First-principles data

With LDA, we obtain for MgS [#216] a structural energy difference relative to the P42/mnm form of -24.26 meV per atom.